First-principles data

Neutral V_Al in InAlP₂ [#115] (32-atom host supercell) was studied in PBEsol (remark: doubtful), where its M_tot per cell equals 0.432 μ_B and its largest on-site spin moment equals 0.027 μ_B.